Calculated properties

- Zr3NbTi2Ge4 (space group Amm2): r²SCAN DOS within ~0.4 eV of EF 0.708 states/eV per atom, energy of mixing ΔE_mix (reference states: Zr₂TiGe₂ and Nb₂TiGe₂, both in space group P4/mbm) 9.195 meV/atom
- tetragonal Li₂RaSnSe₄ (space group I4̄2m, no. 121): PET-MAD-S 1.6 (machine-learned potential) second-order elastic constant C44 15.27 GPa, Voigt-Reuss-Hill Poisson ratio ν_VRH 0.328, speed of sound (longitudinal, polycrystalline) 3.394 km s⁻¹, speed of sound (shear waves, polycrystal) 1.718 km s⁻¹, Debye temperature from elastic constants 187.0 K
- BaAgF5 (space group P-1): r²SCAN+D3(BJ)-ATM computed minimum direct energy gap 1.675 eV
- hexagonal Y₂PdAs₂ (space group P6₃mc, no. 186), (112̄0) surface plane, 4.2 Å thick film: PBEsol ionisation energy 4.28 eV
- GaAl5P3As3 (space group Pmm2), neutral As vacancy (site 1 of 3), 24-atom cell: PBEsol computed maximum bandgap in the neighbourhood of the Fermi energy 0.651 eV, computed ε(lowest unoccupied) − ε(highest occupied) 0.000 eV
- Ca3Zn (space group Cmcm), Hf substituting for Ca (6-fold site), 1 in 18: SevenNet-0 (machine-learned potential) substitutional energy 1.60 eV
- orthorhombic La₂Ni₃PtGe₄ (space group C222, no. 21), substitutional Al on the Ge site (site 1 of 3), 1 of 12 replaced: r²SCAN lattice parameter a 5.941 Å, unit-cell edge length b 5.953 Å, c-axis length 9.953 Å, average distance from the dopant site to its 4 nearest neighbors 2.450 Å, per-atom volume change ΔV/V0 0.022 %
- rhombohedral Ir₄Co (space group R3̄m, no. 166): PBEsol magnetization M 0.32 μB/atom
- tetragonal Ta₅Mo₄ (space group I4/mmm, no. 139): EAM (force field) second-order elastic constant C44 98.75 GPa, Voigt-Reuss-Hill Poisson ratio ν_VRH 0.327, speed of sound (longitudinal, polycrystalline) 4.856 km s⁻¹, speed of sound (shear waves, polycrystal) 2.460 km s⁻¹, Debye temperature from elastic constants 320.4 K
- tetragonal SrMg₂PtGe (space group I4mm, no. 107), (100) surface plane, 8.8 Å thick film: r²SCAN surface energy γ 1.05 J/m²
- Pd2Ni3GeSi3 (space group Amm2): HSEsol DOS within ~0.2 eV of EF 0.249 states/eV per atom
- Cu11Sb3 (space group Pm), neutral Cu vacancy (site 4 of 11), 28-atom cell, Cu-rich: r²SCAN defect formation energy 0.29 eV
- Y6PAs5 (space group C2/m), Sr substituting for Y (site 1 of 2), 1 in 18: r²SCAN+SOC (remark: doubtful: it includes the strain energy of another functional's geometry) substitutional energy 1.68 eV
- tetragonal Cs₂RuCl₂Br₄ (space group I4/mmm, no. 139), neutral Cl-on-Br antisite defect, 36-atom host supercell: r²SCAN net μ_spin per cell 8 μB, largest single-site spin moment (m_max) 1.482 μB
- tetragonal Ca₃PBrCl₂ (space group P4/mmm, no. 123): PET-OMAD-S (machine-learned potential) incompressibility 44 GPa
- trigonal HfNbWC₃ (space group P3m1, no. 156): PBEsol incompressibility 318 GPa